First-principles data

When the recoil ejection of F from the surface of Si(111), with one H on each top Si atom, then modified (added HF: 5.2 per nm²) (kick along the outward normal to the F atom, which has 1 F-Si bond to the surface and is outermost, 1.15 nm² cell at 0 K) is calculated with r²SCAN (remark: Bader's method divides the host's own bonds unreliably), the mean partial charge from Bader analysis on the silicon attached to it before momentum transfer is 2.08 e.